First-principles data

| Formula | Symmetry | Case | Method | Remark | Result |
|---|---|---|---|---|---|
| CaPdPb | P-62m | r2SCAN structure | HSE06 + Boltzmann transport with a constant relaxation time | the same calculation in r2SCAN missed its lab check on Hall coefficients for a constant mean free path | ordinary weak-field Hall coefficient at 295 K (negative if electron-like) (field along a) 3.69 ×10⁻¹⁰ m³/C; ordinary weak-field Hall coefficient at 295 K (negative if electron-like) (field along c) 11.7 ×10⁻¹⁰ m³/C; ordinary weak-field Hall coefficient at 295 K (negative if electron-like) (averaged over directions) 6.34 ×10⁻¹⁰ m³/C |
| gas-phase reaction In(iPrCp) → In + iPrCp | - | - | a collision-limit estimate on PBE0-D3(BJ) | not checked against measurements; spin-orbit coupling is treated only roughly | log10 of an upper bound on the high-pressure rate constant in s⁻¹ (200 °C) -15.4; log10 of an upper bound on the high-pressure rate constant in s⁻¹ (300 °C) -9.8; log10 of an upper bound on the high-pressure rate constant in s⁻¹ (400 °C) -5.8 |
| bare RuAl(110) | - | surface Al atom (bonded to 6 Ru and 3 Al, and to Cl of the adsorbate; level with the adsorbate-free surface's top heavy atom; one of 2 alike) beside reacted GeCl4 (split into ClGe (on Ru) and 3 × Cl (on Al and Ru)), coverage 1.00 per nm² | r²SCAN+rVV10 | other products may be lower | shortest bond length Al-Ru 2.52 Å; longest bond length Al-Ru 2.70 Å; shortest bond length Al-Al 2.87 Å; longest bond length Al-Al 2.99 Å; bond length Al-Cl (to the adsorbate) 2.40 Å |
| gaseous RuBr2(CO)2 | - | name: dibromodicarbonylruthenium | B2GP-PLYP-D3(BJ)//ωB97X-D3(BJ) | not checked against measurements | vertical ionization energy 9.04 eV; vertical electron affinity 2.24 eV; adiabatic electron affinity 3.25 eV; anion vertical detachment energy 4.73 eV |
| MoP (molybdenum phosphide) | P-6m2 | unsupported 1.11-nm-thick nanosheet with (0001) faces, made, 7 atomic layers, Mo-terminated on both sides, ordered F adlayer of 5.5 atoms/nm² on the top surface, T = 300 K, transport along [1-100] | RPBE on rescaled r²SCAN geometries | not checked against measurements; functionals differ widely on its moments | ballistic conductance per width (Fermi level shifted by -0.2 eV) 9.81 G₀/nm; ballistic conductance per width (Fermi level shifted by -0.1 eV) 9.56 G₀/nm; ballistic conductance per width (Fermi level shifted by +0.1 eV) 7.96 G₀/nm; ballistic conductance per width (Fermi level shifted by +0.2 eV) 7.77 G₀/nm |
| electron-induced cleavage of a free ZrCl3(NCO) molecule into neutral ZrCl3, the NCO⁺ fragment ion and 2 outgoing electrons | - | - | r²SCAN-D4//ωB97X-D3(BJ) | not checked against measurements | thermochemical threshold energy at 0 K 16.70 eV |
| Ir (iridium) | Fm-3m | suspended 1.68 nm diameter [100]-oriented nanowire, 60-atom repeat unit | r²SCAN | not checked against measurements | excess energy over the bulk crystal (0 K) 0.711 eV/atom; excess energy per nominal surface area (0 K) 3.35 J/m² |
| one Ru atom on free-standing pristine monolayer 1H-TaS2 | - | - | rev-vdW-DF2 | not checked against measurements | barrier to pass through the sheet from its deepest site 2.88 eV |
| Al substituting for Sc at the metastable form of the coincidence interface of Al3Sc(111) with N-terminated wurtzite AlN(000-1) | - | substituting on the most compressed Sc site, one antisite atom per 1.16 nm², matched at 4:13 surface cells, rotated by 13.9°, AlN strained by 3.2% and 3.2% | r²SCAN | not checked against measurements; an idealized interface, with no sites tried inside the AlN; the clean interface may be only metastable | segregation energy from a substitutional site in bulk Al3Sc (negative if bound) -0.23 eV |
| one extra Cu atom in 7% F fluorosilicate glass (SiOF) | - | E_F at midgap | PBEsol on r²SCAN geometries | not checked against measurements; the glass is a bond-switching model | most stable charge state 1 e |
| gas-phase abstraction Ni(acac)2 + OH → Ni(CH3C(O)CHC(CH2)O)(acac) + H2O | - | acac: acetylacetonate | ωB97X-D3(BJ) | a ground state's spin is unsure | Hirshfeld charge on the Ni in the first product 0.42 e |
| gas-phase reaction IrCl(CO)2 + H2 → IrH(CO)2 + HCl | - | - | transition-state theory on ωB97M(2)//PBE0-D3(BJ) | not checked against measurements; the saddle lies below the separated products; oxidative addition wasn't searched | log10 of the rate per molecule in s⁻¹ under 100 Pa of the co-reactant (200 °C) -3.6; log10 of the rate per molecule in s⁻¹ under 100 Pa of the co-reactant (300 °C) -1.5; log10 of the rate per molecule in s⁻¹ under 100 Pa of the co-reactant (400 °C) 0.0 |